DFT results

* alpha-quartz silica, vacancy on the silicon sublattice paired with an interstitial hydrogen atom (V$_\text{Si}$–H$_\text{i}$), charge -3, C1 symmetry, atom: the defect's H, with 1 O as neighbours: DFT (r2SCAN) (remark: may depend on the cell's size and k-points) H···O distance to the nearest acceptor that the O–H bond points toward 1.44 Å, oxygen–oxygen distance from the donor to the closest acceptor that its O–H bond points towards 2.48 Å, angle at H between the donor O and the nearest acceptor (O) that the O-H group faces 169 °
* α-alumina, nitrogen-for-oxygen substitution paired with an interstitial hydrogen atom (N$_\text{O}$–H$_\text{i}$), charge 0, C1 symmetry: DFT (r2SCAN) H···O distance from the defect H atom to the nearest acceptor it points toward 1.869 Å, bond length r(N–H) in the defect centre 1.020 Å, total magnetic moment (spin contribution) 0 μ_B
* anatase titanium dioxide, nitrogen-for-oxygen substitution paired with an interstitial hydrogen atom (N$_\text{O}$–H$_\text{i}$), charge 0, Cs symmetry: DFT (r2SCAN) H···O distance from the defect H atom to the nearest acceptor it points toward 2.193 Å, bond length r(N–H) in the defect centre 1.026 Å, total magnetic moment (spin contribution) 0 μ_B
* InGaZnO$_4$ (IGZO) (P2/m, monoclinic), nitrogen-for-oxygen substitution paired with an interstitial hydrogen atom (N$_\text{O}$–H$_\text{i}$), Ga and Zn ordered in rows, charge 0, Cs symmetry: PBEsol at r²SCAN's lattice H···O distance from the defect H atom to the nearest acceptor it points toward 2.026 Å, bond length r(N–H) in the defect centre 1.029 Å
* monoclinic hafnium oxide, interstitial hydrogen atom paired with an interstitial nitrogen atom (H$_\text{i}$–N$_\text{i}$), charge 0, C1 symmetry: PBEsol at r²SCAN's lattice H···O distance from the defect H atom to the nearest acceptor it points toward 1.803 Å, bond length r(N–H) in the defect centre 1.033 Å
* rutile germanium dioxide, gallium-for-germanium substitution paired with an interstitial hydrogen atom (Ga$_\text{Ge}$–H$_\text{i}$), charge 0, C1 symmetry, atom: the defect's H, with 1 O as neighbours: DFT (r2SCAN) H···O distance to the nearest acceptor that the O–H bond points toward 1.95 Å, oxygen–oxygen distance from the donor to the closest acceptor that its O–H bond points towards 2.92 Å, angle at H between the donor O and the nearest acceptor (O) that the O-H group faces 169 °
* MgO (Fm-3m), N on O's site next to interstitial H, charge 0, C3v symmetry, atom: the defect's H, with 1 N and 3 Mg as neighbours: DFT (r2SCAN) length of the H...O contact with the closest acceptor toward which N-H is directed 2.23 Å, N···O separation in the N–H···O contact with the nearest acceptor that the bond faces 2.97 Å, N-H···O angle to the nearest acceptor that the N-H bond points toward 130 °
* hafnon (hafnium silicate), silicon-on-hafnium antisite paired with an interstitial hydrogen atom (Si$_\text{Hf}$–H$_\text{i}$), charge +1, C1 symmetry, atom: the defect's H, with 1 O as neighbours: DFT (r2SCAN) H···O distance to the nearest acceptor that the O–H bond points toward 1.75 Å, oxygen–oxygen distance from the donor to the closest acceptor that its O–H bond points towards 2.69 Å, angle at H between the donor O and the nearest acceptor (O) that the O-H group faces 157 °